Calculated properties

According to rev-vdW-DF2, BaClBr in Pnma, #62 has a mean atomic volume of 33.4 Å3/atom.

According to TM, MgZrIrAl in F-43m has a formation energy of -0.62 eV/atom.

At the SevenNet-l3i5+D3(BJ) (machine-learned potential) level, Al2Cd2Se5 in P-3m1, #164 shows a G_VRH of 17.18 GPa, a Young's modulus (Voigt–Reuss–Hill average) of 45.04 GPa, a C11 of 75.65 GPa, a C12 of 38.09 GPa, a C13 of 22.48 GPa and a C33 of 51.97 GPa.

According to PBEsol, Mg2Si in Fm-3m (-2.4% uniaxial strain along [001]) has a lowest Γ-point phonon frequency excluding acoustic modes (imaginary reported as negative) of 254.9 cm⁻¹.

At the HSE06 level, NaCaAs in F-43m (on the lattice of NaCaP) shows a calculated min. direct gap of 2.687 eV.

At the r2SCAN level, Ag3Rb2FrP2 in R-3m, #166 shows a lattice parameter a of 6.208 Å, a c of 21.46 Å, a ρ of 5.422 g cm⁻³ and a mean nearest-neighbour distance of 2.898 Å.

According to PET-OMAD-S (machine-learned potential), ordered Mg0.4Zn0.6S0.4Se0.6 in R3m, #160 has a lowest Γ-point phonon frequency excluding acoustic modes (imaginary reported as negative) of 34.86 cm⁻¹.

At the WC level, W3VSi2C6 in P3m1 shows an electronic DOS in a window of about ±0.4 eV centered on the Fermi energy of 0.506 states/eV per atom.